{"formula": "interstitial Zn near the interface of amorphous SiO2 on amorphous InGaZnO4 (model 2)", "case": "3.9 Å into the amorphous SiO2 from interface 2, bonded to 3 O at charge +2, unbonded at charge 0", "xc": "HSE", "remark": "one site in one model; shallow levels aren't counted; its depth differs with its charge", "stable charge state q for any E_F in the a-InGaZnO4 gap [e]": 2}
{"formula": "Al-site In near the a-Al2O3/a-InGaZnO4 interface", "case": "at a depth of 0.4 Å in amorphous Al2O3 from interface 2, 4-fold coordinated by O", "xc": "HISS", "remark": "one site in one model; shallow levels aren't counted", "stable charge state q for any E_F in the a-InGaZnO4 gap [e]": 0.00}